First-principles data

* Sn6Bi4La2O21 in Fdd2: DFT-r2SCAN total magnetic moment per atom 0.0 μB/atom
* Be2Ac2O5 in C2/c: DFT-r2SCAN ΔE_f -3.3 eV/atom
* V3GaC2 in P63/mmc, (10-10) surface: DFT-r2SCAN work function φ 4.2 eV
* V4Y3O12 in P21: DFT-r2SCAN V/N 11 Å³ per atom
* SnInAgSeS3 (101) surface in Ima2: DFT-r2SCAN E_surf 0.4 J m⁻²
* Mo6SnMg3O16 in R-3m: DFT-r2SCAN volumetric mass density 5.30 g/cm^3, decomposition energy (negative if stable) 79 meV/atom, cohesion energy 5.59 eV/atom
* NiMn3Ge4O16 in Immm: r²SCAN+U max. atomic moment 2.57 μ_B, magnetisation μ_0M 0.00 T, ferromagnetic stabilization energy relative to the lowest competing magnetic order -7 meV per magnetic atom
* Sc3Ge2Sb in Pmmn: r²SCAN+rVV10 total magnetic moment per atom 0.0 μB/atom